First-principles data

Compound & Space group & Case & Theory & Remark & Result \\
\hline
nitronium nitrate (N2O5) & P63/mmc & at 1 GPa & rev-vdW-DF2 & - & hole effective mass (harmonic mean over directions) 2.943 m_e \\
In3GaAl2Sb5P & Cm & - & GGA-PBEsol & doubtful: the gap is so narrow that the bands may be inverted & hole effective mass (harmonic mean over directions) 0.062 m_e \\
Cd2Zn4S5Te & P3 & -4.5% biaxial strain in the (0001) plane, other dimensions held & GGA-PBEsol & - & hole effective mass (harmonic mean over directions) 0.364 m_e; strain energy 50.47 meV per atom; mean in-plane stress σ∥ (positive = tensile) -8.412 GPa \\
BaSrGe2Se4 & P2/m & in the BaSrSn2Se4 lattice & optB88-vdW & doubtful & hole effective mass (harmonic mean over directions) 0.613 m_e \\